Calculated properties

[LAK on r²SCAN geometries] InAlP2 (P-4m2) doped with germanium to 6.8×10²⁰ cm⁻³ (6.25% of the aluminum sites), ordered alloy, periodic dopants in charge state q = 0, undoped lattice parameters from r2SCAN, w/o SOC (remark: not checked against measurements): calculated average majority-spin in-gap impurity band energy relative to the VBM = 1.75 eV, calculated offset from the valence band maximum to the bottom of the majority-spin in-gap dopant band = 1.58 eV, calculated energy from the top of the valence band to the top of the majority-spin impurity band within the bandgap = 1.84 eV, electron occupancy of the in-gap impurity band in the majority-spin channel = 100 %, Ge site-projected character of the majority-spin impurity band (IB) within the bandgap = 29 %, weight of the majority-spin in-gap impurity band on the neighbors of Ge = 45 %
[r²SCAN+rVV10] perovskite BaZrO3 with 4 Zr replaced by Sn in a supercell of 8 formula units, single SQS, relaxed to zero stress (remark: not checked against measurements): E − 0.5 E(perovskite BaZrO3) − 0.5 E(perovskite BaSnO3) = -69.1 meV per formula unit
[r²SCAN+rVV10] α-cristobalite SiO2(101) surface with 4.9 single silanol groups per nm², band of the torsion of OH bonded to Hf (the higher in wavenumber of 2 such; one mode per cell) at the reacting site after the step O-Hf(C5H5)(NMe2)(OH)* + H2O → O-Hf(C5H5)(OH)2* + HNMe2 (earlier: HfCp(NMe2)3 binds at O-H and loses NMe2 as HNMe2, then H2O replaces the grafted group's NMe2 with OH, releasing HNMe2), A_cell = 1.6 nm² (remark: such values missed their lab check in r2SCAN+rVV10; the product may have lower forms; less sure, as it couples to atoms that were held): ω_harm = 534 1/cm, harmonic band position after H → D exchange = 397 1/cm
[HSE06 ΔSCF on r²SCAN geometries] Ga-Zn-O in the amorphous phase (Ga:Zn at. ratio 1:1), nearest metal to an H on metal at an O vacancy holding one H (charge +1) (remark: not checked against measurements; a learned potential made the glass; without the cell's charged background, about 0.2 eV higher per unit of positive charge; some sites include a lasting rearrangement of the glass): mean Zn 2p core-level binding-energy shift over 10 Zn sites (relative to the Zn mean in the defect-free film) = 0.32 eV, lowest shift in Zn 2p core-electron binding energy (ΔCEBE) among 10 zinc sites, measured from the zinc mean in the defect-free film = 0.00 eV, Zn 2p BE shift vs. the defect-free film's Zn mean (highest of 10 sites occupied by Zn) = 0.68 eV
[optB88-vdW//rev-vdW-DF2] the reaction SiF2CH3* → CH3* + SiF2* on Co/Si-terminated CoSi2(110) (remark: not checked against measurements): surface reaction energy ΔE, each adsorbate in its own cell = 0.29 eV
[r²SCAN on HSE06 geometries] cubic diamond (C), zirconium at a substitutional site, charge -1, spin 1/2, about D2d symmetry, nucleus: C with 4 C at 1.53 to 1.55 Å, 4.38 Å from the atom with the most spin, mean of 8 alike (remark: in a test radical the isotropic part was over 25% off the all-electron value): isotropic ¹³C hyperfine coupling constant = 8.83 MHz, axial component b of the carbon-13 hyperfine tensor (A∥ = a + 2b) = 0.30 MHz
[CCSD(T)//ωB97X-D3(BJ)] the gas-phase dissociative ionization e⁻ + TiF4(NH3) → TiF4 + NH3⁺ + 2 e⁻ (remark: not checked against measurements): 0 K thermochemical limit for the reaction = 10.94 eV
[r2SCAN] hexagonal La2O3 (P-3m1, No. 164), nitrogen substituting for oxygen neighboring germanium substituting for lanthanum, lowest-energy configuration for each charge state (remark: not checked against measurements): minimum principal component of the elastic dipole tensor, charge state +2, Fermi level at the valence band maximum (positive for expansion) = -10.8 eV, intermediate principal component of the defect elastic dipole in charge state +2, Fermi energy at the valence-band maximum, positive for a defect that expands the host = -3.5 eV, highest elastic dipole principal value for the defect with charge +2, Fermi level at the top of the valence band (expansion positive) = 5.4 eV
[HSE06-D3(BJ)//r²SCAN+rVV10 with a ωB97M-V cluster correction] (0001) face of 4H-SiC with one hydrogen atom bonded to every surface silicon atom, etch step (*C)3Si• + CF4(g) → (*C)3SiF + CF3(g) (the dangling bond taking F from CF4), 0.98 nm² slab model (remark: r2SCAN+rVV10 missed its lab check on barriers; on the hexagonally stacked one of this polytype's two terraces; semilocal DFT tends to lower or remove radicals' barriers): energy barrier from the adsorbed reactants to the transition state = 1.33 eV, ΔETS vs. isolated reactants = 1.21 eV, activation energy of the reverse reaction starting from the adsorbed products = 2.53 eV
[r²SCAN ΔSCF on r²SCAN+rVV10 geometries] surface-hydroxylated m-HfO2(-111) (2.3 OH_t and 2.3 OH_br per nm²), C atom (in C6H14O2Ti; bonded to H, O and 2 C; C-O 1.45 Å, C-C 1.52 Å) of the adsorbed product of the step O-H* + O-Ti(OiPr)3* → (O)2Ti(OiPr)2* + iPrOH (earlier: Ti(OiPr)4 binds at O-H and loses OiPr as iPrOH), 0.76 nm⁻² coverage (remark: not checked against measurements; the product may have lower forms): core-level C 1s binding-energy shift (relative to C bonded to H, O and 2 C in gaseous Ti(OiPr)4) = -0.90 eV, initial-state part of the C 1s shift (relative to C bonded to H, O and 2 C in gaseous Ti(OiPr)4) = 0.12 eV, final-state (screening) part of the C 1s shift (relative to C bonded to H, O and 2 C in gaseous Ti(OiPr)4) = -1.02 eV
[r²SCAN+rVV10] adsorbate-free In2O3(111) in the bixbyite structure, C atom (bonded to 3 H and C) of intact adsorbed acetic acid, 0.56 nm⁻² coverage (remark: at best metastable, as a reacted form is lower): r(C-H) = 1.09 angstrom, C–C bond length = 1.51 angstrom, z coordinate relative to the highest non-hydrogen atom of the slab without adsorbate = 2.3 angstrom
[r²SCAN on HSE06 geometries] cubic BN (F-43m, No. 216), interstitial hydrogen atom neighboring beryllium substituting for boron, charge -1, spin 1/2, about C3v symmetry, nucleus: H with 1 Be at 1.49 Å and 3 B at 1.62 Å, part of the defect and with the most spin (remark: this charge is never the stable one): A_iso(¹H) = 1280 MHz, ¹H anisotropic hyperfine constant b (A∥ = a + 2b) = 1.37 MHz, spin density integrated over the atom's Voronoi cell = 0.469 electrons